DFT results

the reaction CHOH* → HCO* + H* on Si-terminated Mo3Si(110) by optB88-vdW//rev-vdW-DF2 (remark: the same calculation in rev-vdW-DF2 missed its lab check) → forward barrier E_a,fwd, referenced to the adsorbed reactant 0.68 eV
O-transfer step from adsorbed CH2CO to the Ir(111) surface, CH2CO* → CH2C* + O* by optB88-vdW//rev-vdW-DF2 (remark: the same calculation in rev-vdW-DF2 missed its lab check) → forward barrier E_a,fwd, referenced to the adsorbed reactant 1.35 eV, transition-state energy referenced to the vapor-phase reactant -0.40 eV